Calculated properties

sudburyite (PdSb) (No. 194), at the r2SCAN equilibrium geometry by r²SCAN + Boltzmann transport with a constant mean free path (remark: this method missed its lab check) => initial slope dρ_H/dB of the ordinary Hall resistivity for B ∥ a at 295 K (negative if electron-like) -0.416 ×10⁻¹⁰ m³/C, low-field ordinary R_H (295 K, H ∥ c) -2.03 ×10⁻¹⁰ m³/C, ordinary Hall effect (OHE) coefficient averaged over orientations at 295 K (weak field, negative for electrons) -0.953 ×10⁻¹⁰ m³/C
BaNiSn3 (I4mm), r2SCAN structure by PBEsol + Boltzmann transport with a constant relaxation time (remark: the same calculation in r2SCAN missed its lab check on Hall coefficients for a constant mean free path) => initial slope dρ_H/dB of the ordinary Hall resistivity for B ∥ a at 295 K (negative if electron-like) 3.43 ×10⁻¹⁰ m³/C, low-field ordinary R_H (295 K, H ∥ c) 4.70 ×10⁻¹⁰ m³/C, ordinary Hall effect (OHE) coefficient averaged over orientations at 295 K (weak field, negative for electrons) 3.85 ×10⁻¹⁰ m³/C